Computed values

Task: estimate the DFT (PBEsol) result for In4Al2NAs5 (space group P3m1) (at 4.5 GPa).
Answer: volume 22.6 Å³/atom

Task: estimate the LAK result for rhombohedral Ti₃Ag₃Pt₂ (space group No. 166).
Answer: density of states within about 0.2 eV of the Fermi level 0.983 states/eV per atom

Q: What does HSE06 hybrid DFT give for cubic caesium magnesium fluoride (space group No. 221)?
A: The formation energy is -3.28 eV/atom.

Task: estimate the DFT (PBEsol) result for tetragonal Ti₄Ru (space group No. 87).
Answer: formation energy -0.32 eV/atom